DFT results

Crystal & Symmetry & Theory & Result \\
\hline
ordered Si$_{0.625}$Ge$_{0.375}$N$_{2}$ & No. 2 & HSE06 & crystal density 5.284 g/cm3; nearest-neighbor distance averaged over all atoms 1.606 Å; lattice parameter a 6.367 Å; lattice constant b 6.371 Å; lattice constant c 6.371 Å; mean Si–neighbor distance (6 nearest neighbors) 1.902 Å \\
ordered Mg$_{0.25}$Cd$_{0.5}$Zn$_{0.25}$Te$_{0.25}$S$_{0.75}$ & No. 8 & HSE06 & crystal density 4.372 g/cm3; nearest-neighbor distance averaged over all atoms 2.472 Å; lattice parameter a 8.374 Å; lattice constant b 8.284 Å; lattice constant c 5.895 Å; β (conventional cell) 90.40 deg \\